DFT results

trigonal Sc2Ge2Te5 (P-3m1, No. 164) was studied in rev-vdW-DF2, where its lattice constant a equals 4.170 Å and its lattice constant c equals 17.07 Å.
Measurements on Cr2Al (I4/mmm) find a = 3.001, c = 8.637 Å (MoSi2 type) and a density of 5.633 g/cm³ (X-ray). MoSi2-type Cr2Al was studied in r2SCAN meta-GGA, where its lattice constant a equals 2.920 Å, its lattice constant c equals 8.642 Å, its density equals 5.903 g/cm³, its mean distance to the nearest neighbour equals 2.436 Å and its shortest distance between two atoms equals 2.347 Å.
Within r2SCAN meta-GGA, trigonal HfZrN2 (P-3m1, No. 164) is found to have a lattice constant a of 3.160 Å and a lattice constant c of 10.90 Å.
Experiment gives LiAlO2 (P41212) a = 5.169, c = 6.268 Å (γ, tetragonal). Within DFT (PBEsol), gamma-LiAlO2 is found to have a lattice constant a of 5.175 Å and a lattice constant c of 6.263 Å.